Calculations on TiO2 in the rutile structure with Ca on 1 of the Ti sites and F on 2 of the O sites in 8 formula units (stress-free P1 cell, most stable atomic arrangement found, axes from the ideal rutile unit cell (a ≤ b)) with r²SCAN+rVV10 (remark: not checked against measurements; undoped rutile TiO2 comes out much too soft; includes local shifts around the defects) yield a mean polar displacement of Ti along a of 0.023 Å, a mean polar displacement of Ti along b of 0.023 Å, a mean polar displacement of Ti along c of 0.069 Å and an ionic polarization from formal charges of 14.9 μC/cm².

Calculations on rutile TiO2 with 1 Mg for Ti and 1 O vacancy in 8 formula units (lowest arrangement found, (110) film clamped to the lattice of SnO2, space group P1, the ideal rutile cell's axes a ≤ b) with r²SCAN+rVV10 (remark: not checked against measurements; for one orientation of the dopants; undoped rutile TiO2 comes out much too soft; includes local shifts around the defects) yield a mean polar displacement of Ti along a of 0.048 Å, a mean polar displacement of Ti along b of 0.037 Å and a mean polar displacement of Ti along c of 0.035 Å.

With r²SCAN+rVV10, we obtain for anatase TiO2 co-doped with 1 La on Ti and 1 F on O sites per 16 formula units (stress-free Pm cell, most stable ordering found, in the frame of the ideal anatase cell with a ≤ b) (remark: not checked against measurements; includes local shifts around the defects) a mean polar displacement of Ti along a of 0.012 Å, a mean polar displacement of Ti along b of 0.000 Å and a mean polar displacement of Ti along c of 0.000 Å.

Calculations on perovskite SrTiO3 ((111) film clamped to the lattice of SrMoO3, space group Cc, pseudocubic axes a ≤ b ≤ c) with r²SCAN+rVV10 (remark: not checked against measurements; functionals give different space groups; omits the quantum motion that keeps real SrTiO3 non-polar) yield a mean polar displacement of Ti along a of 0.083 Å, a mean polar displacement of Ti along b of 0.068 Å and a mean polar displacement of Ti along c of 0.065 Å.

With r²SCAN+rVV10, we obtain for perovskite CaTiO3 with 2 La for Ca and 1 Ca vacancy in 8 formula units (lowest arrangement found, stress-free, space group Pmm2, pseudocubic axes a ≤ b ≤ c) (remark: not checked against measurements; the perovskite cell's tilts and polarity may come from its cation order; includes local shifts around the defects) a mean polar displacement of Ti along a of 0.000 Å, a mean polar displacement of Ti along b of 0.000 Å and a mean polar displacement of Ti along c of 0.136 Å.

With LDA, we obtain for (Ga, Sb) co-doped rutile TiO2 with 1 Ga and 1 Sb on Ti sites in 8 formula units (most stable arrangement identified, unstressed, Imm2 (No. 44), ideal rutile frame with a ≤ b) (remark: not checked against measurements; undoped rutile TiO2 comes out much too soft; includes local shifts around the defects) a mean polar displacement of Ti along a of 0.000 Å, a mean polar displacement of Ti along b of 0.000 Å, a mean polar displacement of Ti along c of 0.044 Å and an ionic polarization from formal charges of 6.3 μC/cm².

With r²SCAN+rVV10, we obtain for perovskite (SrTiO3)_8 containing 4 substitutional Ca at Sr positions (a single unstressed quasirandom supercell of Pmm2 symmetry, pseudocubic cell edges a ≤ b ≤ c) (remark: not checked against measurements; the perovskite cell's tilts and polarity may come from its cation order; omits the quantum motion that keeps real SrTiO3 non-polar; includes local shifts around the defects) a mean polar displacement of Ti along a of 0.000 Å, a mean polar displacement of Ti along b of 0.000 Å and a mean polar displacement of Ti along c of 0.159 Å.

With PBEsol, we obtain for the rutile modification of TiO2 ((101) film at +3% biaxial strain, space group P1, the ideal rutile cell's axes) (remark: not checked against measurements; undoped rutile TiO2 comes out much too soft) a mean polar displacement of Ti along a of 0.002 Å, a mean polar displacement of Ti along b of 0.001 Å, a mean polar displacement of Ti along c of 0.001 Å and an ionic polarization from formal charges of 0.5 μC/cm².

Calculations on the rutile modification of TiO2 ((101) film coherently strained to MoO2, space group P1, axes of the ideal rutile cell) with r²SCAN+rVV10 (remark: not checked against measurements; undoped rutile TiO2 comes out much too soft) yield a mean polar displacement of Ti along a of 0.001 Å, a mean polar displacement of Ti along b of 0.001 Å, a mean polar displacement of Ti along c of 0.002 Å and an ionic polarization from formal charges of 0.5 μC/cm².

With r²SCAN+rVV10, we obtain for perovskite SrTiO3 ((111) film at +0.5% biaxial strain, space group Cc, pseudocubic axes a ≤ b ≤ c) (remark: not checked against measurements; functionals disagree on how polar it is; its symmetry isn't settled; omits the quantum motion that keeps real SrTiO3 non-polar) a mean polar displacement of Ti along a of 0.049 Å, a mean polar displacement of Ti along b of 0.044 Å and a mean polar displacement of Ti along c of 0.044 Å.

With r²SCAN+rVV10, we obtain for scandium-doped TiO2 in the rutile phase (3 Sc replacing Ti, 1 Sc interstitial, 16-f.u. cell) (stress-free P1 cell, most stable atomic arrangement found, axes from the ideal rutile unit cell (a ≤ b)) (remark: not checked against measurements; the rutile cell can't hold a distortion that may lower it; undoped rutile TiO2 comes out much too soft; includes local shifts around the defects) a mean polar displacement of Ti along a of 0.012 Å, a mean polar displacement of Ti along b of 0.007 Å, a mean polar displacement of Ti along c of 0.026 Å and an ionic polarization from formal charges of 3.7 μC/cm².

Calculations on (B, Ta) co-doped rutile TiO2 with 1 B and 1 Ta on Ti sites in 8 formula units (stress-free P1 cell, most stable atomic arrangement found, axes from the ideal rutile unit cell (a ≤ b)) with r²SCAN+rVV10 (remark: not checked against measurements; undoped rutile TiO2 comes out much too soft; includes local shifts around the defects) yield a mean polar displacement of Ti along a of 0.009 Å, a mean polar displacement of Ti along b of 0.023 Å and a mean polar displacement of Ti along c of 0.051 Å.

Calculations on TiO2:Sn (rutile, 1 Sn_Ti in 8 f.u.) ((110) thin film strained to match IrO2 in plane, space group P1, a ≤ b in the ideal rutile setting) with PBEsol (remark: not checked against measurements; undoped rutile TiO2 comes out much too soft; includes local shifts around the defects) yield a mean polar displacement of Ti along a of 0.031 Å, a mean polar displacement of Ti along b of 0.005 Å and a mean polar displacement of Ti along c of 0.093 Å.

Calculations on an anatase TiO2 supercell of 8 formula units with 2 La and 1 W substituting for Ti (stress-free P1 structure, lowest-energy arrangement identified, parent anatase axes, a ≤ b) with LDA (remark: not checked against measurements; the anatase cell is probably only metastable; the anatase cell is partly reconstructed; includes local shifts around the defects) yield a mean polar displacement of Ti along a of 0.003 Å, a mean polar displacement of Ti along b of 0.183 Å, a mean polar displacement of Ti along c of 0.049 Å and an ionic polarization from formal charges of 9.4 μC/cm².

With LDA, we obtain for perovskite (SrTiO3)_8 containing 4 substitutional Ba at Sr positions (one quasi-random cell, (001) film clamped to the lattice of SrMoO3, space group Cc, pseudocubic axes a ≤ b) (remark: not checked against measurements; for one orientation of the dopants; omits the quantum motion that keeps real SrTiO3 non-polar; includes local shifts around the defects) a mean polar displacement of Ti along a of 0.072 Å, a mean polar displacement of Ti along b of 0.072 Å and a mean polar displacement of Ti along c of 0.009 Å.

Calculations on TiO2:Sn (rutile, 1 Sn_Ti in 8 f.u.) (coherent (110) epilayer on MoO2 substrate, SG Cm, ideal rutile crystal axes (a ≤ b)) with r²SCAN+rVV10 (remark: not checked against measurements; undoped rutile TiO2 comes out much too soft; includes local shifts around the defects) yield a mean polar displacement of Ti along a of 0.030 Å, a mean polar displacement of Ti along b of 0.030 Å and a mean polar displacement of Ti along c of 0.001 Å.

Calculations on rutile TiO2 with 2 Al for Ti and 1 O vacancy in 8 formula units (lowest arrangement found, (100) film at +2% biaxial strain, space group P1, the ideal rutile cell's axes) with LDA (remark: not checked against measurements; undoped rutile TiO2 comes out much too soft; includes local shifts around the defects) yield a mean polar displacement of Ti along a of 0.036 Å, a mean polar displacement of Ti along b of 0.041 Å, a mean polar displacement of Ti along c of 0.054 Å and an ionic polarization from formal charges of 13.5 μC/cm².

Calculations on BaTiO3 perovskite (2 La_Ba + 1 Ba vacancy per 8 f.u.) (zero-stress geometry with Cm symmetry, lowest-energy atomic arrangement found, axes chosen so that a_pc ≤ b_pc ≤ c_pc) with r²SCAN+rVV10 (remark: not checked against measurements; functionals disagree on how polar it is; includes local shifts around the defects) yield a mean polar displacement of Ti along a of 0.056 Å, a mean polar displacement of Ti along b of 0.076 Å and a mean polar displacement of Ti along c of 0.076 Å.

With LDA, we obtain for perovskite (SrTiO3)_8 containing 4 substitutional Hf at Ti positions (disorder modeled by one SQS, zero external stress, Cc space group, a ≤ b ≤ c in pseudocubic notation) (remark: not checked against measurements; its symmetry isn't settled; omits the quantum motion that keeps real SrTiO3 non-polar; includes local shifts around the defects) a mean polar displacement of Ti along a of 0.034 Å, a mean polar displacement of Ti along b of 0.066 Å and a mean polar displacement of Ti along c of 0.066 Å.

With LDA, we obtain for SrTiO3 crystallized in a perovskite lattice ((111) film clamped to the lattice of SrIrO3, space group Cc, pseudocubic axes a ≤ b ≤ c) (remark: not checked against measurements; functionals disagree on how polar it is; omits the quantum motion that keeps real SrTiO3 non-polar) a mean polar displacement of Ti along a of 0.027 Å, a mean polar displacement of Ti along b of 0.032 Å and a mean polar displacement of Ti along c of 0.032 Å.

With PBEsol, we obtain for TiO2 in the rutile structure with Al on 1 of the Ti sites and F on 1 of the O sites in 8 formula units ((001) film, biaxial strain ε = -2%, minimum-energy configuration among those sampled, Cm space group, ideal rutile coordinates with a ≤ b) (remark: not checked against measurements; undoped rutile TiO2 comes out much too soft; includes local shifts around the defects) a mean polar displacement of Ti along a of 0.010 Å, a mean polar displacement of Ti along b of 0.010 Å, a mean polar displacement of Ti along c of 0.054 Å and an ionic polarization from formal charges of 9.3 μC/cm².

With LDA, we obtain for rutile TiO2 with 2 Y for Ti and 2 F for O in 8 formula units (lowest arrangement found, stress-free, space group P1, the ideal rutile cell's axes a ≤ b) (remark: not checked against measurements; the rutile cell is partly reconstructed; undoped rutile TiO2 comes out much too soft; includes local shifts around the defects) a mean polar displacement of Ti along a of 0.002 Å, a mean polar displacement of Ti along b of 0.036 Å, a mean polar displacement of Ti along c of 0.000 Å and an ionic polarization from formal charges of 7.4 μC/cm².

Calculations on perovskite SrTiO3:La,Al (6 La_Sr + 6 Al_Ti per 8 f.u.) (one quasi-random cell, stress-free, space group Ama2, pseudocubic axes a ≤ b ≤ c) with r²SCAN+rVV10 (remark: not checked against measurements; omits the quantum motion that keeps real SrTiO3 non-polar; includes local shifts around the defects) yield a mean polar displacement of Ti along a of 0.000 Å, a mean polar displacement of Ti along b of 0.030 Å, a mean polar displacement of Ti along c of 0.030 Å and an ionic polarization from formal charges of 0.2 μC/cm².

With PBEsol, we obtain for rutile TiO2 with 1 Te for Ti in 16 formula units (stress-free, space group Cm, the ideal rutile cell's axes a ≤ b) (remark: not checked against measurements; functionals disagree on how polar it is; undoped rutile TiO2 comes out much too soft; includes local shifts around the defects) a mean polar displacement of Ti along a of 0.015 Å, a mean polar displacement of Ti along b of 0.015 Å and a mean polar displacement of Ti along c of 0.042 Å.

Calculations on (Y, V) co-doped rutile TiO2 with 1 Y and 1 V on Ti sites in 8 formula units (energetically most favorable arrangement found, stress-free monoclinic cell (Cm), referred to ideal rutile axes with a ≤ b) with r²SCAN+rVV10 (remark: not checked against measurements; functionals give different forms of the rutile cell; undoped rutile TiO2 comes out much too soft; includes local shifts around the defects) yield a mean polar displacement of Ti along a of 0.003 Å, a mean polar displacement of Ti along b of 0.003 Å and a mean polar displacement of Ti along c of 0.005 Å.

With LDA, we obtain for rutile-phase TiO2 containing 4 Ga in place of Ti and 2 vacant O sites per 8 formula units (stress-free P1 cell, most stable atomic arrangement found, axes from the ideal rutile unit cell (a ≤ b)) (remark: not checked against measurements; the rutile cell is probably only metastable; undoped rutile TiO2 comes out much too soft; includes local shifts around the defects) a mean polar displacement of Ti along a of 0.050 Å, a mean polar displacement of Ti along b of 0.069 Å, a mean polar displacement of Ti along c of 0.081 Å and an ionic polarization from formal charges of 8.9 μC/cm².

Calculations on the Ruddlesden-Popper form of Sr3Ti2O7 ((001) film clamped to the lattice of SrMoO3, space group Cmc21, the ideal Ruddlesden-Popper cell's axes a ≤ b) with PBEsol (remark: not checked against measurements; functionals give different space groups) yield a mean polar displacement of Ti along a of 0.070 Å, a mean polar displacement of Ti along b of 0.070 Å and a mean polar displacement of Ti along c of 0.000 Å.

Calculations on TiO2:Hf (rutile, 4 Hf_Ti in 8 f.u.) (single quasirandom supercell with Cm symmetry at zero stress, a ≤ b along the ideal rutile axes) with LDA (remark: not checked against measurements; undoped rutile TiO2 comes out much too soft; includes local shifts around the defects) yield a mean polar displacement of Ti along a of 0.062 Å, a mean polar displacement of Ti along b of 0.062 Å and a mean polar displacement of Ti along c of 0.009 Å.

With LDA, we obtain for anatase TiO2 with 2 Er for Ti and 1 O vacancy in 12 formula units (lowest arrangement found, stress-free, space group P1, the ideal anatase cell's axes a ≤ b) (remark: not checked against measurements; includes local shifts around the defects) a mean polar displacement of Ti along a of 0.007 Å, a mean polar displacement of Ti along b of 0.012 Å, a mean polar displacement of Ti along c of 0.008 Å and an ionic polarization from formal charges of 1.3 μC/cm².

With r²SCAN+rVV10, we obtain for rutile TiO2 with 1 Al_Ti and 1 H_i per 8-f.u. cell (coherent (110) epitaxy on MoO2, most stable of the configurations tested, P1, ideal rutile setting with a ≤ b) (remark: not checked against measurements; undoped rutile TiO2 comes out much too soft; includes local shifts around the defects) a mean polar displacement of Ti along a of 0.050 Å, a mean polar displacement of Ti along b of 0.026 Å, a mean polar displacement of Ti along c of 0.032 Å and an ionic polarization from formal charges of 13.6 μC/cm².

With r²SCAN+rVV10, we obtain for a coherent rutile TiO2/ZrO2 multilayer with periodic (110) stacking (cation planes per layer: 3 and 1 alternating, stress: 0, space group: Pm, axes: ideal rutile cell, a ≤ b) (remark: not checked against measurements; the rutile cell can't hold a distortion that may lower it; functionals give different space groups; undoped rutile TiO2 comes out much too soft) a mean polar displacement of Ti along a of 0.036 Å, a mean polar displacement of Ti along b of 0.036 Å and a mean polar displacement of Ti along c of 0.020 Å.

With LDA, we obtain for perovskite SrTiO3 with 4 Ba for Sr in 8 formula units (one quasi-random cell, (001) film clamped to the lattice of LaNiO3, space group P42mc, pseudocubic axes a ≤ b) (remark: not checked against measurements; functionals give different forms of the perovskite cell; for one orientation of the dopants; omits the quantum motion that keeps real SrTiO3 non-polar; includes local shifts around the defects) a mean polar displacement of Ti along a of 0.000 Å, a mean polar displacement of Ti along b of 0.000 Å and a mean polar displacement of Ti along c of 0.264 Å.